[RPBE//r2SCAN+rVV10] ZnF2 (110), reaction ZnBr* + F* + SiBr4(g) → ZnBr2* + SiFBr3(g) at a top Zn atom (originally bonded to 5 F), periodic surface cell, 1.65 nm² in area (remark: not checked against measurements): ΔE of ligand uptake = -0.42 eV
[binary-encounter-Bethe (BEB) theory on Hartree-Fock orbitals with an ωB97M-V threshold] gaseous Zr(vinyl)4, name: tetravinylzirconium (remark: not checked against measurements; Hartree-Fock's electronic state may differ from DFT's): electron-impact total ionization cross section (TICS) at 70 eV = 24.5 Å², electron-impact total ionization cross section (TICS) at 100 eV = 23.6 Å², electron-impact total ionization cross section (TICS) at 200 eV = 18.4 Å², electron-impact total ionization cross section (TICS) at 500 eV = 10.7 Å², electron-impact total ionization cross section (TICS) at 1000 eV = 6.45 Å²
[r2SCAN+rVV10] cubic zinc-blende Al0.67Sc0.33N with 2.08% of the cations substituted by Y, unstressed, disorder represented by a single Al31Sc16YN48 quasirandom cell: volume/cation = 23.53 Å3
[r2SCAN+rVV10] monoclinic Hf0.5Zr0.5O2, space group P21/c, with Y on 3.12% and Ta on 3.12% of cation sites, unstressed, disorder represented by a single Hf15Zr15YTaO64 quasirandom cell: average Bader charge of Y = 2.24 e, average Bader charge of Hf = 2.72 e, average Bader charge of Zr = 2.68 e, average Bader charge of Ta = 3.04 e, average Bader charge of O = -1.35 e
[a collision-limit estimate on CCSD(T)//PBE0-D3(BJ)] gas-phase reaction ZrPhCl3 → ZrCl3 + Ph (remark: not checked against measurements): log10 of an upper bound on the high-pressure rate constant in s⁻¹ at 200 °C = -18.5, log10 of an upper bound on the high-pressure rate constant in s⁻¹ at 300 °C = -12.0, log10 of an upper bound on the high-pressure rate constant in s⁻¹ at 400 °C = -7.5
[DFT-r2SCAN] amorphous 4:2:3 indium-gallium-zinc oxide, O atom (bonded to 1 In, 1 Ga and 1 Zn; 2.68 Å from the defect) at interstitial H (charge -1; as H on metal; nearest metals Zn at 1.6 Å, In at 2.1 Å, In at 2.9 Å, In at 3.0 Å and In at 3.1 Å) (remark: not checked against measurements; a learned potential made the glass; usually not the lowest form at this charge; without the cell's charged background, about 0.2 eV higher per unit of positive charge; with the core hole its sign may differ): initial-state ΔBE(O 1s) vs. the O mean in the defect-free film = -0.01 eV, initial-state O 1s core-level binding energy shift relative to the same atom in the defect-free structure = -0.12 eV
[LAK on r2SCAN geometries] non-crystalline InGaZnO4, Zn atom (bonded to 4 O; to 5 O without the defect; 2.58 Å from the defect) at an O vacancy (charge 0; the missing O was bonded to 1 In and 3 Zn; nearest metals In at 1.6 Å, Zn at 1.8 Å, Zn at 2.2 Å, Zn at 2.6 Å and In at 3.2 Å) (remark: such values missed their lab check; a learned potential made the glass): zinc-67 quadrupolar coupling C_Q = -26.2 MHz
[DD-PBE0 on r2SCAN geometries] added In atom in organosilicate glass (SiCOH), methyl-to-silicon ratio 2:3, Fermi energy at midgap (remark: not checked against measurements; the glass is a bond-switching model): preferred charge state = 1 e